- (110)-oriented intermetallic FeNiZn$_{2}$ surface [#123], 3.7-Å-thick slab: r²SCAN net magnetization 0.6 μB per atom